crystal & space group & method & enthalpy of formation [eV atom⁻¹] \\
\hline
ordered Sc0.125Ga0.875N & Cm & DFT-r2SCAN & -0.77 \\